We ran DFT (PBEsol) on monoclinic TaV2ZrN4 (space group P2/m) (remark: without LO-TO splitting) and found that its highest zone-center phonon frequency is 596 cm-1.